The reaction Y-O + H2O → Y-OH + H-O of one molecule with one Y-O bond in amorphous Y2Si2O7 (at one 2.31 Å bond picked as typical, with the attacked Y bonded to 7 O, and the leaving O to 1 Si and 2 Y at angles of 87° and 127° to the bond, before the molecule comes) was studied in r²SCAN+rVV10 (remark: a learned potential made the glass), where its Bader charge of the attacked Y equals 2.24 e and its Bader charge of the leaving O equals -1.56 e.

The reaction Y-O + H2O → Y-OH + H-O of one molecule with one Y-O bond in non-crystalline Y2O3 (at one 2.32 Å bond picked for a low transition state, with the attacked Y bonded to 6 O, and the leaving O to 3 Y at angles of 96° and 131° to the bond, before the molecule comes) was studied in r²SCAN+rVV10 (remark: a learned potential made the glass), where its Bader charge of the attacked Y equals 2.19 e and its Bader charge of the leaving O equals -1.45 e.